First-principles data

[PBEsol] tetragonal InGa3Al2P6 (space group P-4m2, #115): a = 3.903 angstrom, c-axis length = 16.58 angstrom
[r2SCAN] monoclinic Al8As7Sb (space group C2, #5), Pb substitutional on Al (site 2 of 4), 1 out of 16: a = 12.95 angstrom, unit-cell edge length b = 5.787 angstrom, c-axis length = 11.57 angstrom, average distance from the impurity site to the 4 nearest atoms = 2.812 angstrom, per-atom volume change ΔV/V0 = 2.375 %
[PBEsol] trigonal CdCuS2 (space group P3m1, #156): a = 3.807 angstrom, c-axis length = 6.507 angstrom, density ρ = 4.881 g/cm3, average nearest-neighbor distance ⟨dNN⟩ = 2.318 angstrom, closest atom–atom distance = 2.254 angstrom
[PBE+D3(BJ)] monoclinic Hf2ZrSe6 (space group C2/m, #12), Bi substitutional on Se (next to 3 Hf), 1 out of 36: a = 13.84 angstrom, unit-cell edge length b = 3.715 angstrom, c-axis length = 8.881 angstrom, average distance from the impurity site to the 3 nearest atoms = 3.033 angstrom, per-atom volume change ΔV/V0 = 0.365 %